Computed values

Within r2SCAN, TlIn3I4 (Pm) is found to have a largest principal effective mass of holes of 0.82 m0, a valence-band DOS effective mass of 0.88 m0, an energy separation between the highest and second-highest valence bands at the VBM k-point of 0.67 eV and a minimum splitting between the top two valence bands near the VBM of 0.35 eV.
Within phonons alone in r2SCAN, at 300 K, CsRu2P2 (I4/mmm) is found to have a mean free path of conduction electrons at room temperature with the r2SCAN meta-GGA of 11.2 nm.
Within r2SCAN, brookite TiO2 (Pbca) (temperature: 300) is found to have a largest principal value of the r2SCAN BTE lattice thermal conductivity tensor at room temperature of 5.89 W/m·K, an isotope-pure κph at room temperature, averaged over directions (BTE, r2SCAN) of 5.62 W/m·K, a fractional four-phonon contribution to the inverse lifetime of heat-carrying phonons at room temperature from Boltzmann transport theory at the r2SCAN level of 7 % and a phonon mean free path at which the normalized cumulative κL reaches 0.5 (BTE with r2SCAN, T = 300 K) of 23.7 nm.
RbTi2N3 (P-3m1) was studied in r2SCAN, where its V/N equals 12 Å³/atom.